DFT-r2SCAN predicts that Li interstitial in a-SiOCN with 11% H (charge 0, mean over cells' lowest sites) (remark: this method missed its lab check; the glass is a bond-switching model; charge or spin leaves the guest in some cells) has a distance from Li to its nearest atom of 1.88 Å.
DFT-r2SCAN predicts that Li_i at the In-terminated core of the Lomer dislocation in InP (indium(III) phosphide) [F-43m, No. 216] (Burgers vector 1/2⟨110⟩, line along ⟨110⟩, glide plane (001), core structure: 5/7 ring, one defect per 16.7 Å of line) (remark: the crystal between the cell's cores is strongly sheared) has a distance from Li to its nearest atom (at the core, charge +1) of 2.47 Å, a Löwdin charge of Li (at the core, charge +1) of 0.76 e, a distance of its best site from the core's centre (charge +1) of 5.2 Å and an excess Voronoi volume of its best site in the clean core (charge +1) of -3.7 %.